## Ge(111) surface with H termination, reaction SiH2Cl2(g) + H* → SiH2Cl* + HCl(g) (exchange with a surface group; the two bonds swap partners) at a surface Ge atom, 1.25 nm² simulation cell
transition-state theory on RPBE//r2SCAN+rVV10 results
remark: not checked against measurements
log10(rate/s⁻¹) per free site from the gas at 1 Torr, 300 °C: -18.8
log10(rate/s⁻¹) per free site from the gas at 1 Torr, 400 °C: -15.6
log10(rate/s⁻¹) per free site from the gas at 1 Torr, 500 °C: -13.3

## Si-substituted HfO2 with the tetragonal P42/nmc structure and an Si cation fraction of 6.25%, epitaxially strained to the (001) plane of the polar phase at -1% biaxial strain, in its own lowest-energy orientation, single Hf30Si2O64 SQS
r2SCAN+rVV10 results
remark: this method missed its lab check; the tetragonal cell is distorted, and is tetragonal only on average
total energy difference with respect to the Pca2_1 ferroelectric film: -13.0 meV per formula unit

## gaseous InBr3(OMe2)⁺, doublet, cation of: tribromo(dimethyl ether)indium
ωB97X-D3(BJ) results
largest Br–In–O bond angle: 108 °

## amorphous Al2O3 with 7.2 OH per nm², reaction C3H7Cl2OSi* + H2 → C3H8Cl2OSi + H* at a full inhibitor layer of trichloro(propyl)silane (bound by Si(nPr)Cl3 + H* → SiC3H7Cl2* + HCl; 2.7 per nm²), 1.11 nm² cell
r2SCAN+rVV10 results
remark: one patch of a glass that a learned potential made; the slab has a lower form
H–O separation at the saddle point for the bond that forms: 1.04 Å
H–Al separation at the saddle point for the bond that forms: 1.72 Å
interatomic H–H distance at the TS for a bond that breaks: 1.38 Å
lower bound on the imaginary frequency along the reaction coordinate at the transition state: 134 1/cm